Computed values

Pt4Pd2Mg (C2/m)
functional: DFT-r2SCAN
enthalpy of formation: -0.3 eV per atom

La2Pt4AuSb3 (P-4m2)
functional: DFT-r2SCAN
enthalpy of formation: -0.9 eV per atom

AgCuSc4 (F-43m)
functional: DFT-r2SCAN
enthalpy of formation: -0.2 eV per atom

Rh4YLa6 (P1)
functional: DFT-r2SCAN
enthalpy of formation: -0.6 eV per atom

PbV2O10P2 (P2_1/c)
functional: r2SCAN+U
enthalpy of formation: -2.4 eV per atom

NpPrRb2O6 (Fm-3m)
functional: DFT-r2SCAN
enthalpy of formation: -2.8 eV per atom

Cu3NiSc2 (R-3m)
functional: DFT-r2SCAN
enthalpy of formation: -0.3 eV per atom

GaNi9B8 (Cmcm)
functional: DFT-r2SCAN
enthalpy of formation: -0.2 eV per atom

Tl3SCl (C2/m)
functional: r2SCAN+rVV10
enthalpy of formation: -0.7 eV per atom

V3W3Cr2 (Immm)
functional: DFT-r2SCAN
enthalpy of formation: 0.0 eV per atom

Au4Ag2MgCa (R-3m)
functional: DFT-r2SCAN
enthalpy of formation: -0.4 eV per atom

NdCsF4 (P4/mmm)
functional: DFT-r2SCAN
enthalpy of formation: -3.9 eV per atom

Sc7CoI12 (R-3)
functional: r2SCAN+rVV10
enthalpy of formation: -1.3 eV per atom

Cu3PtY2Ge4 (P-4m2)
functional: DFT-r2SCAN
enthalpy of formation: -0.6 eV per atom

Pb2TiO7Se2ClF (P2_1)
functional: DFT-r2SCAN
enthalpy of formation: -1.7 eV per atom

Ga4AuIrY2 (Amm2)
functional: DFT-r2SCAN
enthalpy of formation: -0.8 eV per atom